| Compound | Space group | System | observed | Theory | Result |
|---|---|---|---|---|---|
| USbSe | P4/nmm, no. 129 | - | ordered moment = 1.5 μB (ZrSiS type, for U) | rVV10 | density of states within about 0.2 eV of the Fermi level 1.234 states/eV per atom; spin polarisation near the Fermi level 80.50 %; largest spin moment on one atom 2.459 μB |
| ScNb2Al4 | I4/mmm, no. 139 | on the lattice of LuNb2Al4 | - | PBEsol+SOC | density of states within about 0.2 eV of the Fermi level 0.491 states/eV per atom |